Within r2SCAN-L, orthorhombic Hf4TeS (Amm2, no. 38) (remark: doubtful: it includes the strain energy of another functional's geometry) is found to have an energy difference ΔE with respect to the P-6m2 arrangement having 0% dissimilar-atom pairs of 36.81 meV/atom.